Calculated properties

| Compound | Case | Theory | d$_{min}$(H_ads···Al_surf), nonbonded [Å] |
|---|---|---|---|
| atomic H adsorbed on hydroxylated α-Al2O3(0001), with 5.1 terminal OH and 5.1 bridging OH per nm² | coverage 0.73 per nm² | r2SCAN+rVV10 | 2.27 |